formula & symmetry & case & functional & remark & result \\
\hline
water-induced Si–N bond scission in aqueous Si(OH)$_3$-NHCH$_3$ (a molecular model of SiCN) & - & +3 explicit H2O, pure H2O, associative & ωB97M-V/SMD//B3LYP-D4 & this method missed its lab check; ωB97M-V's Si-N barriers are far below those from measured etch rates & gas-phase electronic contribution to ΔG‡ at 25 °C -15.9 kJ/mol; implicit solvation term in ΔG‡ (25 °C) 1.2 kJ/mol; zero-point vibrational energy (ZPVE) contribution to the Gibbs energy of activation at 25 °C 16.1 kJ/mol; ΔH$_{therm}$ contribution to ΔG‡(25 °C) -6.0 kJ/mol; −TΔS contribution to ΔG‡ at 25 °C 56.3 kJ/mol \\
perovskite-type SrSnO$_3$ & - & film orientation (001), biaxial strain 0%, space group Pnma (No. 62), pseudocubic frame with a ≤ b, single domain, temperature 0 K, constant strain & DFT-PBEsol & not checked against measurements & directionally averaged static relative permittivity ε$_r$ 17.2; static relative permittivity along the film normal 16.7; static k-value in the a direction 16.6; static dielectric constant along b 18.2; zero-frequency relative permittivity for E ∥ c 16.7 \\
diffusion of the N vacancy along the (11-22) twin boundary in WC-type TaN & - & - & RPBE & not checked against measurements & diffusion barrier along [1$\bar{1}$00] 2.31 eV; diffusion barrier along [11$\bar{2}$$\bar{3}$] 2.23 eV; minimum migration barrier over directions, relative to the bulk value -1.53 eV; migration barrier in the easiest direction minus the bulk's, plus the segregation energy -2.92 eV \\
ordered Hf$_{0.5}$Zr$_{0.5}$O$_2$ & #7 & Ar$_{i}$ migration, an ordered alloy, path: the lowest for long-range travel along one line, charge 0 & DFT-HSE06 & depends on the cell's size; not checked against measurements & migration energy 1.56 eV \\
the second transition state in the aqueous cleavage of the Ga-O bond of Ga(OH)2(H2O)-OGa(OH)2(H2O) (a cluster model of Ga2O3) by HCl & - & 3 further explicit waters, etchant at 1 mol/L, its parts already together, a path on which the metal first binds the new group; at this point: Ga-O breaks & ωB97M-V/SMD//B3LYP-D4 & - & WBI(Ga–O_leaving) 0.13; charge of the central Ga in Knizia's intrinsic atomic orbital scheme 1.21 e; IAO atomic charge on the departing O atom -0.88 e \\
Si & #227 & ordered alloy with germanium at a site fraction x = 1/32 on the silicon sublattice, Si$_{31}$Ge (I$\bar{4}$3m), uncharged cell, stretched in the [111] direction with all other strains free to relax & DFT-PBEsol & not checked against measurements; earlier instabilities weren't tested & theoretical tensile strength, taken at the first true-stress peak 20.0 GPa; critical engineering strain ε$_c$ at peak tensile stress 20 %; relative change in theoretical tensile strength σ$_{th}$ vs. the pure host -1.0 % \\
CH$_3$CH$_2$CH$_2$CH$_3$(ads) → CH$_3$CH$_2$CH$_2$CH$_2$(ads) + H(ads) on NiSi(010) (Ni/Si termination, b < a < c) & - & - & r²SCAN+rVV10//rev-vdW-DF2 & the same calculation in rev-vdW-DF2 missed its lab check & intrinsic activation energy of the surface step, from the adsorbed reactant 1.17 eV; transition-state energy relative to the gas-phase reactant 0.72 eV \\
elementary step NH$_2$NH* + * → NH$_2$N* + H* on Ni(111) & - & - & r²SCAN+rVV10//rev-vdW-DF2 & not checked against measurements & energy of reaction with all species adsorbed separately 0.06 eV \\